Computed values

- VMo4Si3 (space group I4/mcm), (101) surface, 10.7 Å film: r²SCAN density of states within about 0.2 eV of the Fermi level 0.765 states/eV per atom
- Sc4NiCu3 (space group P4/mmm), (110) surface, 11.2 Å film: HISS computed band gap 0.0 eV
- In4P2AsSb (space group Cm), arsenic-site carbon (site 2 of 2), 1 in 6: r²SCAN substitution energy 3.0 eV
- (10-10)-oriented LiF2H surface (space group R-3m), 4.3 Å film: HSE06 electron affinity 1.6 eV
- HfZrGe2O8 (space group Pm): HSE06 lattice constant a 4.593 Å, lattice constant b 3.076 Å, lattice constant c 9.293 Å
- Ni2In3 (space group P-3m1), indium-site copper (11-fold site), 1 in 18: GAM (remark: doubtful: the average over energy may be far from the value at the Fermi level itself, and can even change the other way) density of states within about 0.4 eV of the Fermi level 0.385 states/eV per atom
- Zr3N2 (space group Immm), (010) surface, 9.0 Å film: HSE06 computed band gap 0.0 eV
- BaSc2Pt2 (space group I4/mmm), neutral Sc-on-Pt antisite, 25-atom cell: r²SCAN mean outward shift of the defect site's first shell of neighbours 0.103 Å, largest shift of a host atom 0.291 Å